Simulation summary

[HSEsol] ordered Hf₀.₅Ti₀.₅O₂ in P2₁/m: calculated smallest direct gap = 4.455 eV